Computed values

Mo2SSe7TiW (space group P1), far pair | GFN1-xTB (tight binding) (remark: doubtful: it relaxed to a cell whose proportions differ from the given one's by over 8%) | average DOS within approximately ±0.4 eV of the Fermi level: 0.474 states/eV per atom | E_int of the pair (< 0 for attraction): 0.083 eV
Ca2SnTe3 (space group P-3m1), (11-20) face, 4.5 Å film | PBEsol | electron affinity (EA): 2.71 eV
Hf2N3Sr (space group C2/m) | SG4 | average DOS within approximately ±0.4 eV of the Fermi level: 0.254 states/eV per atom
Al5W (space group P6322), W-site Co, 12.5% Co | HSE06 | average DOS within approximately ±0.4 eV of the Fermi level: 0.182 states/eV per atom
CCoZr (space group P-62m), (10-10) face, 15.4 Å film | HSE12s (remark: doubtful: it includes the strain energy of another functional's geometry) | E_surf: 2.22 J/m^2
Ca4NiO6 (space group R-3c), Ca-site Sc (8-fold site), 12.5% Sc | r2SCAN | cell parameter a: 9.068 Å | c: 11.01 Å | ⟨dNN⟩ (dopant site, 8-fold coordination): 2.345 Å | relative change in mean atomic volume: -1.685 %
Ga4La2Pd3Sn (space group P-4m2), neutral La antisite on the Ga site (site 3 of 3), 30-atom cell | HSE03 | average DOS within approximately ±0.4 eV of the Fermi level: 0.442 states/eV per atom
NbSiY (space group I4/mmm), (001) face, 15.5 Å film | BEEF-vdW | E_vac − EF: 2.85 eV
GaAlAsSb (space group R3m) | vdW-DF3-opt2 | calculated energy separation between the highest filled and lowest empty states: 0.000 eV
ordered Sn0.5Ge0.5SSe (space group C2/m) | HSE06+D3 | calculated band gap Eg: 0.96 eV
As7Ga6In (space group R3m), neutral missing As atom (site 6 of 7), 42-atom cell, from the pure elements | PET-OMat-S (machine-learned potential) | E_form: 2.76 eV
AlCuTe2 (space group Pm) | r2SCAN+D3(BJ) | mean interlayer d-spacing: 6.274 Å
Sn2Ti (space group Fddd), neutral missing Sn atom (4-fold site), 36-atom cell, Ti-rich | LDA (remark: doubtful: it includes the strain energy of another functional's geometry) | E_form: 2.07 eV
rock salt HfN, Hf-site Zr, 1 in 27 | HISS | average DOS within approximately ±0.4 eV of the Fermi level: 0.237 states/eV per atom
BaMgAg (space group I4/mmm), (100) surface, 11.8 Å film | r2SCAN | E_vac − EF: 2.83 eV
Cr2O6SnZn (space group R3), neutral Cr antisite on the Sn site, 40-atom cell, from the pure elements | HSE06 | E_form: -0.63 eV